gallium monoarsenide, O_As–Si_As, charge -1, spin 1/2, about C1 symmetry, nucleus: As with 4 Ga at 2.44 to 2.47 Å, 2.47 Å from the atom with the most spin by HSE06 hybrid DFT (remark: this charge is never the stable one; the isotropic part lacks core polarization; in a test radical the isotropic part was over 25% off the all-electron value) → ⁷⁵As isotropic hyperfine coupling constant a_iso 105 MHz, ⁷⁵As anisotropic hyperfine constant b (A∥ = a + 2b) 14.8 MHz